DFT results

Formula  Symmetry  Method  Nearest neighbours (Ne–Ne) [Å]
Ne  Fm-3m  r²SCAN+rVV10  2.85